Crystal, Symmetry, Case, Functional, Result
AlInSi₂S₆, Cm, -, LDA, mean atomic volume 20 Å^3/atom
Sr₂STe, P4/mmm, -, PBEsol, mean atomic volume 32 Å^3/atom
Zr₂W₂C₃, R3̄m, -, HISS, mean atomic volume 12 Å^3/atom
Mg₅Se₂Te₃, I4̄m2, -, LDA, mean atomic volume 30 Å^3/atom
Bi2Ge2O7, C2/m, at 12 GPa, HSE06, calculated bandgap energy 3.4 eV
MoSiC₂, R3m, -, r2SCAN+SOC, DOS within ~0.2 eV of E_F 0.359 states/eV per atom; avg. Fermi velocity v_F 3.170 10⁵ m/s
Cs₂AuBr, R3̄m, -, HSE06, enthalpy of formation -1.1 eV atom⁻¹
K₃MgCdBiO₆, C2, -, HSE06, calculated bandgap energy 3.0 eV